Computed values

Hf2ZrCN2 in P3m1 by HSE06 (remark: without LO-TO splitting) → highest Γ-point phonon frequency 614 1/cm
As1 Ir2 Sb1 Se2 in P21, uniaxial strain ε = -2.25% along [001] by GGA-PBEsol (remark: without LO-TO splitting) → highest Γ-point phonon frequency 269 1/cm
As1 Ca3 F3 in P21/m by SevenNet-0 (machine-learned potential) (remark: without LO-TO splitting) → highest Γ-point phonon frequency 437 1/cm
ordered Ge1.5Sn1.5C in R3m by MACE-MPA-0 (machine-learned potential) (remark: without LO-TO splitting) → highest Γ-point phonon frequency 584 1/cm